Calculated properties

Q: What does r2SCAN meta-GGA give for Hf$_{5}$ZrC$_{6}$ in C2/m?
A: The ρ$_{calc}$ is 11.61 g/cm^3, the decomposition energy ΔE$_{d}$ (compound minus competing phases) is 2 meV atom⁻¹, the atomisation energy per atom is 8.00 eV/atom and the density of states at the Fermi level is 0.12 per eV per atom.